- triclinic C3 Cu2 S3 in P-1, #2, vanadium incorporated on the Cu sublattice (site 1 of 3), 1 out of 8: DFT (LDA) density of states within about 0.4 eV of the Fermi energy 0.228 states/eV per atom, spin polarization near the Fermi level 22.03 %, total spin magnetic moment of the cell 1.741 μ_B, maximum atom-resolved spin moment 1.908 μ_B